First-principles data

ωB97M-V//r2SCAN+rVV10 run on amorphous SiO₂ surface with an OH density of 4.1 nm⁻², reaction O-H* + Ru(dmpd)2 → O-Ru(dmpd)* + Hdmpd (Ru(dmpd)2 = bis(2,4-dimethylpentadienyl)ruthenium) at a full inhibitor layer of acetic acid (bound by AcOH + OH* → C2H3O2* + H2O; 3.4 per nm²), in-plane cell area 1.45 nm² (remark: not checked against measurements; from a constrained structure, not a true saddle; one patch of a glass that a learned potential made; the slab has a lower form) finished: E_TS − E(separated reactants) = 0.57 eV, activation barrier from the adsorbed state = 1.44 eV, ΔE‡ shift of the TS level by the inhibitor (inhibited − uninhibited, best site on each) = 0.44 eV
optB88-vdW//r2SCAN+rVV10 run on clean Ru(0001), reaction [C4H9S]* + HfCp2Cl2 → Cl* + [C4H9S]Hf(C5H5)2Cl (HfCp2Cl2 = dichlorobis(cyclopentadienyl)hafnium) at a full inhibitor layer of butanethiol (bound by BuSH → C4H9S* + ½ H2; 5.7 per nm²), less one molecule per cell,, in-plane cell area 1.57 nm² (remark: not checked against measurements; a higher saddle may lie on the way; from a constrained structure, not a true saddle) finished: E_TS − E(separated reactants) = 2.43 eV, activation barrier from the adsorbed state = 3.25 eV
optB88-vdW//r2SCAN+rVV10 run on bare W(110), reaction Mo(NMe2)4 → C8H23MoN4* + H* (by C-H scission; Mo(NMe2)4 = tetrakis(dimethylamido)molybdenum) at a full inhibitor layer of bis(dimethylamino)dimethylsilane (bound by SiMe2(NMe2)2 → SiC4H12N* + C2H6N*; 1.3 per nm²), 1.48 nm² cell (remark: not checked against measurements) finished: E_TS − E(separated reactants) = 0.96 eV, activation barrier from the adsorbed state = 1.80 eV, ΔE‡ shift of the TS level by the inhibitor (inhibited − uninhibited, best site on each) = 4.60 eV, reaction energy from the separated reactants to the adsorbed products = 0.22 eV
ωB97M-V//r2SCAN+rVV10 run on amorphous Al2O3 with 7.2 OH per nm², reaction O-H* + WF6 → O-WF5* + HF at a full inhibitor layer of acetic acid (bound by AcOH + OH* → C2H3O2* + H2O; 5.4 per nm²), less one molecule per cell,, 1.11 nm² cell (remark: not checked against measurements; one patch of a glass that a learned potential made; the reference layer relaxed to a lower form; the slab has a lower form) finished: E_TS − E(separated reactants) = 1.18 eV, activation barrier from the adsorbed state = 1.74 eV, ΔE‡ shift of the TS level by the inhibitor (inhibited − uninhibited, best site on each) = 1.84 eV, reaction energy from the separated reactants to the adsorbed products = 0.56 eV, reaction energy including product desorption, relative to the separated reactants = 0.16 eV